First-principles data

formula	space group	case	functional	remark	result
clean β-Ga2O3(010) surface	-	Si atom (in C6H16NSi; bonded to 2 H and N, and to 2 O of the surface) of reacted SiH3(NiPr2) (split into C6H16NSi (on Ga and O) and H (on Ga)), θ = 0.73 nm⁻²	r2SCAN on r2SCAN+rVV10 geometries	the surface is metastable, as it has a lower form; other products may be lower	Bader charge of Si (ground state) 2.89 e; Bader charge of Si (with the core hole, counting its charge) 2.39 e; adsorbate's gain of Bader electrons with the core hole (which overstates the charge transfer) 0.49
wurtzite gallium(III) nitride	P6_3mc	Na on the Ga site (Na_{Ga}), 1 × 10^20 defects per cm^3, each with charge +1 and 3 unpaired electrons, no scattering by free carriers, mean over crystal directions	HSE06 (partly with r2SCAN force constants) + T-matrix and Boltzmann transport	the same calculation in r2SCAN missed its lab check on dopants that give free carriers; the defect's scattering is probably a little low; leaves out scattering by the defect's spin or reorientation; the change in the bonds probably reaches beyond the atoms calculated; from a small supercell, whose images affect the defect strongly	lattice thermal conductivity at 300 K (free paths limited by boundaries to 20 nm) 15.0 W/(m K); lattice thermal conductivity at 300 K (free paths limited by boundaries to 100 nm) 28.6 W/(m K); lattice thermal conductivity at 300 K (free paths limited by boundaries to 1000 nm) 47.2 W/(m K)
nickel at the coincidence-lattice interface of molybdenum (110) with the tantalum-terminated (0001) face of WC-type TaN	-	solute replacing the most compressed Mo atom, one per 1.05 nm², 15:14 surface-cell coincidence, 0.4° rotation, strain on TaN 1.4% and -0.7%	r²SCAN	not checked against measurements; an idealized interface, with no sites tried inside the TaN	segregation energy from a substitutional site in bulk Mo (negative if bound) 0.21 eV
a-Zr2Al2O7	-	reaction Al-O + H2 → Al-H + H-O of one molecule with one Al-O bond, lowest value found among bonds of this type	PBE0-D3(BJ) on r2SCAN+rVV10 geometries	the same calculation in r2SCAN+rVV10 missed its lab check on reaction energies; a learned potential made the glass; the search is unsure in glasses with a metal	reaction energy (from the free gas and the empty glass, negative if favourable) 0.55 eV
β-Si3N4(0001) terminated with 6.0 NH2 and 6.0 NH groups per nm²	-	reaction N-H* + SiH3(NEt2) → N-SiH3* + HNEt2 (first ligand exchange), periodic cell with a 1.50 nm² cross section	rev-vdW-DF2//r2SCAN+rVV10	not checked against measurements	adsorption energy before reaction (negative if bound) -0.48 eV; reaction energy (from the separated reactants to the separated products) -0.36 eV; reaction energy (from the separated reactants to the adsorbed products, before desorption) -0.60 eV; desorption energy of the gaseous product 0.24 eV
reaction Ir(MeCp)(cod)* → Ir(cyclo[CCH2CH2CHCHCH2CH2CH])(MeCp)* + H* on Ir(111)	-	cod: 1,5-cyclooctadiene	harmonic transition-state theory on r2SCAN+rVV10//rev-vdW-DF2	the same calculation in rev-vdW-DF2 missed its lab check on barriers; an adsorbate's ring lies on the surface, and has nearly left its metal; no saddle was found on the path	log10 of the backward rate constant in s⁻¹ (300 °C, per site at unit coverages) -13.3
N_O defect near the interface between amorphous SiO2 and the amorphous InGaZnO4 beneath it	-	0.8 Å into the amorphous InGaZnO4 from interface 1, at a site bonded to 1 Ga + 1 In + 1 Si, Fermi level at the VBM of amorphous InGaZnO4, against N2 molecules and O2 molecules	HSE06	one site in one model; includes a wider rearrangement of the stack; not checked against measurements	formation energy (charge +1) 2.87 eV
aqueous conversion of [TiCl(OH)(H2O)4]⁺ (octahedral, doublet) to [TiCl(OH)(H2O)3]⁺ (trigonal bipyramidal, doublet)	-	liquid water as the balancing species	PBE0-D3(BJ)/SMD//B3LYP-D4 with no outer waters	not checked against measurements	standard Gibbs energy change at 25 °C 16.3 kJ/mol
monoclinic ZrO2	P21/c	Sb on Zr's site, net spin 1 μB at charge 0 and 0 μB at charge -1	r2SCAN + one-dimensional multiphonon theory with HSE06 coupling	one charge is never the lowest (negative U); the host also self-traps holes; other routes probably dominate; such values missed their lab check badly, and real capture can be far faster	direct multiphonon capture cross-section at 300 K (hole capture at charge -1) 5.8e-19 cm²
α-quartz SiO2(0001) with 9.7 geminal silanols per nm²	-	etch step (*O)SiF3 + ClF3(g) → *OClF2 + SiF4(g) (ClF3 breaking the last Si-O back bond; once the site has reacted with 1 HF), 1.44 nm² cell	transition-state theory on RPBE//r2SCAN+rVV10	r2SCAN+rVV10 missed its lab check on barriers; a lower path may exist	log10 of the rate of crossing the barrier in s⁻¹ (from the gas at 1 Torr, per free site, 25 °C) -35.9; log10 of the rate of crossing the barrier in s⁻¹ (from the gas at 1 Torr, per free site, 250 °C) -20.7; log10 of the rate of crossing the barrier in s⁻¹ (from the gas at 1 Torr, per free site, 600 °C) -12.4
gaseous PtI2	-	name: platinum diiodide	binary-encounter-Bethe (BEB) theory on Hartree-Fock orbitals with an ωB97M-V threshold	not checked against measurements; its ionization threshold is unsure	total electron-impact ionization cross section at 10 eV 0.0785 Å²; total electron-impact ionization cross section at 12 eV 1.16 Å²; total electron-impact ionization cross section at 15 eV 3.83 Å²; total electron-impact ionization cross section at 20 eV 7.59 Å²
rutile (titania)	-	Co on the Ti site (Co_{Ti}), charge -1, spin 2, about D2h symmetry, nucleus: Ti with 6 O at 1.94 to 1.99 Å, 3.55 Å from the atom with the most spin, mean of 4 alike	r2SCAN on HSE06 geometries	not checked against measurements; the ground state is unsure	quadrupole coupling eQVzz/h of ⁴⁷Ti -18.7 MHz
CdI2-type hafnium disulphide	-	C on the Hf site (C_{Hf})	G₀W₀@r2SCAN + r2SCAN+rVV10 relaxation energies	not converged with the cell's size; not checked against measurements	transition level above valence band (0/-2) 1.76 eV
a-CaMgSi2O6	-	one H2 molecule	transition-state theory on r2SCAN+rVV10	not checked against measurements; a learned potential made the glass; uncertain by an order of magnitude or more; a real film may be far more permeable; in some cells a lower path may be missing, or one of the path's saddles is unconfirmed, so the barrier may be too low	log10 of the permeability in mol/(m s Pa) (dilute gas, 25 °C, median over 5 cells) -31.9; log10 of the permeability in mol/(m s Pa) (dilute gas, 200 °C, median over 5 cells) -25.2; log10 of the permeability in mol/(m s Pa) (dilute gas, 400 °C, median over 5 cells) -21.8; log10 of the permeability in mol/(m s Pa) (dilute gas, 900 °C, median over 5 cells) -18.3
c-silicon	-	Sb-Au pair (Sb_{Si}–Au_{Si}), charge -1, spin 1/2, about Cs symmetry, nucleus: Si with 4 Si at 2.32 to 2.36 Å, 3.84 Å from the atom with the most spin, mean of 2 alike	PBEsol on HSE06 geometries	the isotropic part lacks core polarization	isotropic ²⁹Si hyperfine coupling a -18.4 MHz; axial ²⁹Si hyperfine coupling b (A∥ = a + 2b) -2.18 MHz
Be-Sn co-doped wurtzite AlN with 16.7% Be and 16.7% Sn on the cation sites	-	stress-free, single Al32Be8Sn8N48 special quasirandom structure, collective polarization reversal through the hexagonal-BN-like intermediate	r²SCAN	the same calculation in r2SCAN+rVV10 missed its lab check; real films switch at far lower fields	intrinsic coercive field from the path's steepest slope (forward) 29.1 MV/cm; intrinsic coercive field from the path's steepest slope (backward) 28.4 MV/cm